First-principles data

amorphous HfO2 with 6.7 OH per 100 Å² of surface, GaCl3 adsorbed on a full inhibitor layer of (dimethylamino)trimethylsilane (bound by SiMe3(NMe2) + H* → SiC3H9* + C2H7N; 2.5 per nm²), 1.19 nm² cell / optB88-vdW//r2SCAN+rVV10 (remark: not checked against measurements; one patch of a glass that a learned potential made) / molecular adsorption energy (negative if bound): -1.82 eV
bare TiN(100), reaction ZrCp(NMe2)3 → Zr(C5H5)(NMe2)2* + NMe2* (ZrCp(NMe2)3 = (cyclopentadienyl)tris(dimethylamido)zirconium), 1.16 nm² cell / rev-vdW-DF2//r2SCAN+rVV10 (remark: not checked against measurements) / reaction energy (from the separated reactants to the adsorbed products): -2.38 eV
a-SiO2 (F coverage: 4.1 nm⁻²), MoOCl4 adsorbed, 1.45 nm² cell / r2SCAN+rVV10 (remark: one patch of a glass that a learned potential made; the slab has a lower form) / change in the cell's dipole moment on adsorption (positive if its positive end points outward): 0.02 e Å / zero-point correction to the adsorption energy: 0.02 eV / harmonic entropy of adsorption (250 °C, 1 bar): -172 J/(mol K)